PuRh3 (Pm-3m) was studied in HISS, where its density of states within about 0.2 eV of the Fermi level equals 1.528 states/eV per atom and its mean Fermi velocity equals 2.963 10⁵ m/s.

Within hybrid DFT (HSE06), the (100) facet of CaCo2P2 (P4/nmm) (11.5 Å film) is found to have a density of states within about 0.2 eV of the Fermi level of 0.321 states/eV per atom.

The (10-10) facet of La3Bi2Se (P-3m1) (15.7 Å film) was studied in DFT (r2SCAN), where its density of states within about 0.2 eV of the Fermi level equals 0.448 states/eV per atom.

The (001) surface of FeRhS4 (P21/c) (11.0 Å film) was studied in DFT (PBEsol), where its density of states within about 0.2 eV of the Fermi level equals 0.410 states/eV per atom, its spin polarisation near the Fermi level equals 0.65 % and its largest spin moment on one atom equals 0.503 μB.

Within DFT (PBEsol), the (110) facet of V5Se4 (I4/m) (6.5 Å film) is found to have a density of states within about 0.2 eV of the Fermi level of 0.885 states/eV per atom, a spin polarisation near the Fermi level of 41.09 % and a largest spin moment on one atom of 0.911 μB.

The (010) facet of Nb3W3Mo2 (Immm) (9.0 Å film) was studied in HSE12, where its density of states within about 0.2 eV of the Fermi level equals 0.416 states/eV per atom.

The (100) surface of La2Pd4P3 (I-4m2) (6.2 Å film) was studied in mBEEF, where its density of states within about 0.2 eV of the Fermi level equals 0.435 states/eV per atom.

The (100) facet of InCu3Au4Sn4 (C2/m) (6.6 Å film) was studied in DFT (r2SCAN) (remark: doubtful), where its density of states within about 0.2 eV of the Fermi level equals 0.344 states/eV per atom.

Within r2SCAN+rVV10, the (11-20) facet of BaNi3 (R-3m) (6.1 Å film) is found to have a density of states within about 0.2 eV of the Fermi level of 0.710 states/eV per atom, a spin polarisation near the Fermi level of -42.04 % and a largest spin moment on one atom of 0.769 μB.

Within DFT (PBEsol), the (010) facet of NbRh (P2_1/m) (13.6 Å film) is found to have a density of states within about 0.2 eV of the Fermi level of 1.020 states/eV per atom.

Within DFT (r2SCAN), a slab model of the (100) surface of Sc4GeS3 (about 8 Å thick, with In for the outermost Sc) is found to have a density of states within about 0.2 eV of the Fermi level of 0.267 states/eV per atom.

FeCoZn (I4mm) was studied in TM, where its density of states within about 0.2 eV of the Fermi level equals 0.768 states/eV per atom, its mean Fermi velocity equals 3.191 10⁵ m/s, its spin polarisation near the Fermi level equals -56.51 % and its largest spin moment on one atom equals 2.657 μB.

The (10-10) surface of TiTaAl (P63/mmc) (3.9 Å film) was studied in hybrid DFT (HSE06), where its density of states within about 0.2 eV of the Fermi level equals 0.748 states/eV per atom.

The (010) surface of TaNbNi (Fddd) (6.3 Å film) was studied in DFT (r2SCAN), where its density of states within about 0.2 eV of the Fermi level equals 1.129 states/eV per atom.

Within DFT (PBEsol), a slab model of the (10-11) surface of Ir3Sn4 (about 7 Å thick) (remark: doubtful) is found to have a density of states within about 0.2 eV of the Fermi level of 0.453 states/eV per atom.

Within HLE17, a (11-20) film of AuSnAs (about 8 Å thick (on the ordered crystal's own axes)) is found to have a density of states within about 0.2 eV of the Fermi level of 0.448 states/eV per atom.

The (0001) facet of BaMg3 (P6_3/mmc) (8.1 Å film) was studied in SCAN+rVV10 (remark: doubtful), where its density of states within about 0.2 eV of the Fermi level equals 1.079 states/eV per atom.

Within r2SCAN+rVV10, the (010) surface of MoRuNi (P21/m) (4.2 Å film) is found to have a density of states within about 0.2 eV of the Fermi level of 1.137 states/eV per atom.

Within mTASK, the (0001) surface of La8Ir3 (R-3) (12.2 Å film) is found to have a density of states within about 0.2 eV of the Fermi level of 0.961 states/eV per atom.

Within DFT (r2SCAN), a slab model of the (001) surface of Ag4Cu5 (about 12 Å thick ({531} on the underlying cubic axes), with Al for the outermost Ag) is found to have a density of states within about 0.2 eV of the Fermi level of 0.330 states/eV per atom.

Within r2SCAN+D3(BJ), MgCuAs (P3m1) is found to have a density of states within about 0.2 eV of the Fermi level of 0.092 states/eV per atom.

Within BEEF-vdW, the (10-10) facet of Ni7Cu2 (P-62m) (11.7 Å film) is found to have a density of states within about 0.2 eV of the Fermi level of 1.526 states/eV per atom, a spin polarisation near the Fermi level of -77.50 % and a largest spin moment on one atom of 0.708 μB.

Within DFT (PBEsol), the (100) facet of Sc5SiS5 (C2/m) (5.5 Å film) is found to have a density of states within about 0.2 eV of the Fermi level of 0.318 states/eV per atom.

Sc2Ag3Ga2 (Cmmm) was studied in r2SCAN+D3(BJ)-ATM, where its density of states within about 0.2 eV of the Fermi level equals 0.521 states/eV per atom.